a PuRh3(111) slab in Pm-3m, No. 221 (4.5 Å thick layer) was studied in PBEsol, where its surface energy per unit area equals 2.07 J m⁻².
Within HSE06, the (110) surface of Hf3SiC in Cmcm (6.5 Å film) (remark: doubtful: it includes the strain energy of another functional's geometry) is found to have a surface energy per unit area of 2.55 J m⁻².
Within HSE06, Cu2HgGeSe2Te2 in Fmm2, No. 42 is found to have a near-Fermi-level density of states (DOS, window half-width ≈ 0.4 eV) of 0.042 states/eV per atom.
Within optB88-vdW, a substitutional palladium impurity at the titanium site in tetragonal strontium titanium trioxide (1 out of 8) (remark: doubtful: it includes the strain energy of another functional's geometry) is found to have a substitution energy of 8.77 eV.
Within PBEsol, La2Pt2NiPd7 in C2/m, No. 12 is found to have a calculated band-gap energy of 0.00 eV.
Within PBEsol, Fe substituting for Bi in Ti4SnBiN2 in P-6m2 (1 in 4) (remark: doubtful) is found to have a substitution energy of 0.23 eV.
Within TPSS, a neutral Si vacancy (next to 3 Si and 1 Sn) in Sn6GeSi3 in R3m (30-atom cell) is found to have a near-Fermi-level density of states (DOS, window half-width ≈ 0.4 eV) of 0.254 states/eV per atom.
H2Al2TeSeO10 in C2, No. 5 was studied in SevenNet-0+D3(BJ) (machine-learned potential) (remark: doubtful: the cell and its end members may not have kept one structure), where its mixing energy relative to HAlTeO5 and HAlSeO5 in the C2/c structure equals 7.151 meV/atom.
Within r2SCAN, a substitutional zirconium impurity at the gallium site in alpha-silver gallate (1 out of 7) is found to have a substitution energy of -2.90 eV.
Within BEEF-vdW, a substitutional zinc impurity at the cobalt site in hexagonal tricobalt nitride (1 out of 18) is found to have a near-Fermi-level density of states (DOS, window half-width ≈ 0.4 eV) of 1.171 states/eV per atom, a spin polarisation near the Fermi level of -46.82 %, a net spin magnetic moment per cell of 13.67 Bohr magnetons and a maximum site-projected spin moment of 1.003 Bohr magnetons.
Within HSE06, a Rb2NiCl5(100) slab in I4mm, No. 107 (10.5 Å thick layer) is found to have a surface energy per unit area of 0.12 J m⁻².
Within HSE06, Sr2Pd2Au2As2BiSb in Imma, No. 74 is found to have an average volume per atom of 23.4 Å^3/atom.
Within vdW-DF-cx, a FeRh2In(110) slab in Fm-3m, No. 225 (4.4 Å thick layer) is found to have a near-Fermi-level density of states (DOS, window half-width ≈ 0.2 eV) of 0.657 states/eV per atom, a spin polarisation near the Fermi level of -25.84 % and a maximum site-projected spin moment of 3.256 Bohr magnetons.
A two-dimensional structure of TiMo2S5Se in Cm, No. 8 (2 layers thick) was studied in r2SCAN+D3(BJ), where its cleavage energy Ecl equals 0.49 J m⁻².
Within HSE12+SOC, YScPt2Ag2 in Pm, No. 6 is found to have a near-Fermi-level density of states (DOS, window half-width ≈ 0.4 eV) of 0.372 states/eV per atom.
CaMg2Rh in Pnma, No. 62 was studied in rev-vdW-DF2, where its near-Fermi-level density of states (DOS, window half-width ≈ 0.4 eV) equals 0.482 states/eV per atom.